We ran r2SCAN on Sc<sub>5</sub>Ni<sub>2</sub>Bi (I4/mcm) and found that its mass that the first step takes up as H2 is 0.37 %. When Sc<sub>3</sub>Ni<sub>2</sub>Ir (P-3m1) is calculated with r2SCAN, the mass that the first step takes up as H2 is 0.23 %.